{"compound": "LiLuO2", "space_group": "I41/amd", "method": "PBEsol, at the ground state's structure", "estimated depth of the Ce³⁺ 5d level below the conduction band edge [eV]": -0.04}